Au2Ag [I41/amd], neutral Ag-on-Au antisite (next to 4 Ag and 8 Au), 24-atom cell, Au-rich by HSE06 (remark: doubtful: it includes the strain energy of another functional's geometry) => formation energy 0.07 eV
Zr₃Au₂In [P4/mmm], neutral Zr vacancy defect (next to 8 Au and 4 Zr), 24-atom host supercell, chemical potentials taken from the elemental phases by HSE06 (remark: doubtful: it includes the strain energy of another functional's geometry) => formation energy 2.12 eV
Ta₅NbRu₆ [C2/m], neutral Ta vacancy defect (site 1 of 3), 24-atom host supercell, chemical potentials taken from the elemental phases by MS2 (remark: doubtful: it includes the strain energy of another functional's geometry) => formation energy 3.79 eV
SnGe4Si9 [R3m], neutral Si vacancy (site 3 of 9), 42-atom cell, from the pure elements by PBEsol => formation energy 3.14 eV
RbAg₃Se₂ [C2/m], neutral Ag-on-Rb antisite, 36-atom host supercell, chemical potentials taken from the elemental phases by PET-OMAD-S+D3(BJ) (machine-learned potential) => formation energy 3.30 eV
Sn3Ge3Si8 [R3m], neutral Ge vacancy (site 1 of 3), 42-atom cell, from the pure elements by PET-OMat-S (machine-learned potential) => formation energy 3.44 eV
Y₄PtAl₃ [Pmm2], neutral Pt vacancy defect, 32-atom host supercell, chemical potentials taken from the elemental phases by r2SCAN => formation energy 3.49 eV
AlBN₂ [P4̄m2], neutral N vacancy defect (next to 2 Al and 2 B), 32-atom host supercell, chemical potentials taken from the elemental phases by HSE06 (remark: doubtful: it includes the strain energy of another functional's geometry) => formation energy 5.23 eV
TaWMo₂N₄ [C2], neutral Mo vacancy defect (site 1 of 2), 24-atom host supercell, chemical potentials taken from the elemental phases by r2SCAN => formation energy -1.55 eV
Ti₅Hf₂C₂N₅ [C2/m], neutral Hf-on-Ti antisite (site 1 of 3), 42-atom host supercell, chemical potentials taken from the elemental phases by PBEsol => formation energy 0.05 eV
Fe₆Ga₂Al [C2/m], neutral Al-on-Ga antisite, 27-atom host supercell, chemical potentials taken from the elemental phases by r2SCAN => formation energy -0.27 eV
CaAu2 [Imma], neutral Au vacancy, 24-atom cell, Ca-rich by PBEsol => formation energy -0.14 eV
YCuMnGe₂ [I4̄m2], neutral Ge-on-Mn antisite, 25-atom host supercell, chemical potentials taken from the elemental phases by PBEsol => formation energy 0.82 eV
RhCo₂ [Fd3̄m], neutral Rh vacancy defect, 24-atom cell, Co-rich growth conditions by MACE-MPA-0 (machine-learned potential) => formation energy 2.47 eV
TiTaCo₂Al₄ [Pmm2], neutral Co-on-Ta antisite, 32-atom host supercell, chemical potentials taken from the elemental phases by optB86b-vdW (remark: doubtful: it includes the strain energy of another functional's geometry) => formation energy -0.41 eV
In2Ga5As2Sb5 [Imm2], neutral Ga vacancy (site 2 of 3), 28-atom cell, from the pure elements by r2SCAN+SOC (remark: doubtful: it includes the strain energy of another functional's geometry) => formation energy 2.84 eV
Sr₂AuAg₃Al₄ [P4̄m2], neutral Ag-on-Al antisite (site 2 of 3), 30-atom host supercell, chemical potentials taken from the elemental phases by r2SCAN => formation energy 0.43 eV
Cd4HgZn3Se8 [Cm], neutral Cd vacancy (site 1 of 4), 32-atom cell, from the pure elements by r2SCAN => formation energy 3.48 eV
Sr₂IrZn [R3m], neutral native Sr interstitial, 28-atom host supercell, chemical potentials taken from the elemental phases by PBEsol => formation energy 1.64 eV
La₄PtSeS₂ [P2/m], neutral La vacancy defect (next to 1 Pt, 3 S and 2 Se), 32-atom host supercell, chemical potentials taken from the elemental phases by GAM (remark: doubtful: it includes the strain energy of another functional's geometry) => formation energy 1.58 eV
InTaO4 [Cmmm], neutral Ta vacancy, 24-atom cell, from the pure elements by HSE06 (remark: doubtful: it includes the strain energy of another functional's geometry) => formation energy 19.27 eV
HfTi₃C₂N₂ [Pmmm], neutral N vacancy defect (next to 2 Hf and 4 Ti), 32-atom host supercell, chemical potentials taken from the elemental phases by PBEsol => formation energy 2.95 eV
Sr₂PtPd₃Si₄ [C222], neutral Pd vacancy defect (4-fold site), 30-atom host supercell, chemical potentials taken from the elemental phases by r2SCAN => formation energy 1.83 eV
Cr₂GaSe₄ [Fd3̄m], neutral Ar interstitial, 28-atom host supercell, chemical potentials taken from the elemental phases by r2SCAN+rVV10 (remark: doubtful: it includes the strain energy of another functional's geometry) => formation energy 3.05 eV